Ga4Al3Sb4As3 (R3m, no. 160) by HISS -> calculated band gap 0.62 eV